When the (11-20) surface plane of trigonal Cd1 S1 Se1 Zn1 [No. 156] (4.0 Å thin film) is calculated with PBE0@PBE, the valence band maximum below the vacuum level is 7.2 eV.
We ran PBE on the (010) surface plane of orthorhombic Ge1 Si5 W3 [No. 42] (13.8 Å thin film) and found that its density of states within about 0.2 eV of the Fermi energy is 0.490 states/eV per atom.
We ran PBE0@PBE on InGa2AlP4 [Cm] and found that its computed band gap Eg is 2.8 eV.
We ran PBE+D3(BJ) on monoclinic Se4 Sn1 Zr1 [No. 10] (-3% biaxial strain in the (100) plane (hexagonal {0001})) (remark: doubtful) and found that its density of states within about 0.4 eV of the Fermi energy is 0.223 states/eV per atom.
When a neutral cobalt antisite on the aluminum site (next to 8 Al and 4 Mo) in tetragonal Al5 Co1 Mo1 Ti1 [No. 123] (32-atom supercell, elemental reference states) is calculated with PET-OMat-S (machine-learned potential), the E_f is 1.1 eV.
When the (100) surface plane of orthorhombic Cd1 F4 Zn1 [No. 65] (13.9 Å thin film) is calculated with RPBE, the EA is 5.5 eV.
We ran PBE on carbon substituting for nitrogen (site 2 of 2) in β-tin nitride (1/16 substitution) and found that its net spin magnetisation per cell is 1 μB and its maximum atom-resolved spin moment is 0.498 μB.
When a neutral Te-on-Cd antisite in PbCdTe2 [R-3m] (28-atom cell) is calculated with PBE, the density of states within about 0.4 eV of the Fermi energy is 0.272 states/eV per atom.
When chlorine substituting for oxygen in cubic Ba2 O6 Ti1 Zr1 [No. 225] (1/24 substitution) is calculated with PBEsol, the ΔE_sub is 3.8 eV.
When a neutral Ta-on-Ti antisite (site 2 of 2) in Ti2TaRuAl8 [Amm2] (36-atom cell) is calculated with PBE, the density of states within about 0.4 eV of the Fermi energy is 0.507 states/eV per atom.
We ran r2SCAN on the (110) surface plane of tetragonal Ca2 N2 Zn1 [No. 139] (10.0 Å thin film) and found that its EA is 2.4 eV.
When the (11-20) surface plane of rhombohedral Li2 Mo1 O6 Zr1 [No. 148] (5.1 Å thin film) is calculated with vdW-DF2, the EA is 3.7 eV.
When a neutral vacant silicon site in orthorhombic Ge7 Si1 [No. 38] (32-atom cell, Ge-rich growth conditions) is calculated with LAK (remark: doubtful: it includes the strain energy of another functional's geometry), the E_f is 3.1 eV.
We ran PBE on the (001) surface plane of orthorhombic Nb2 W1 [No. 69] (6.9 Å thin film) and found that its WF is 4.6 eV.
When a two-dimensional structure of Ga1 In5 Se2 Te4 is calculated with HSE06@PBE, the computed band gap Eg is 2.2 eV.
When In3GaScAlN6 [Cm] is calculated with MACE-MPA-0 (machine-learned potential), the VRH shear modulus G is 56.61 GPa, the modulus of elasticity (Hill average) is 147.3 GPa, the ω_max(Γ) of the simulation cell is 649.7 cm^-1, the mixing energy relative to In3GaAl2N6 and In3GaSc2N6 in the Cm structure is 12.14 meV per atom, the isotropic Poisson ratio (VRH) is 0.301 and the longitudinal sound speed in the polycrystalline material is 5.961 km/s.